Simulation summary

| Formula | Symmetry | System | Method | Result |
|---|---|---|---|---|
| CeGd2O4Cl | No. 119 | - | DFT-r2SCAN | formation enthalpy -3.5 eV atom⁻¹ |
| GdCo4P4 | No. 123 | - | DFT-r2SCAN | largest local moment 7.14 μB; saturation magnetisation μ_0M_s 0.66 T; spin polarization ratio at the Fermi energy (absolute value) 9 %; energy of the lowest non-ferromagnetic order relative to the ferromagnetic state 5 meV per magnetic atom |
| Sr2P2Se6 | No. 14 | H interstitial | the study of a defect (r2SCAN+rVV10, against HSE06's band edges) | defect formation energy E_f (E_F at midgap, most favorable chemical potentials) 1.88 eV |
| Nb6VS8 | P2/m | - | DFT-r2SCAN | cell volume per atom 16 Å³ per atom |